DFT results

- Mo2Ta3 [R-3m, #166]: r2SCAN+SOC DOS near EF (about ±0.2 eV) 0.743 states/eV per atom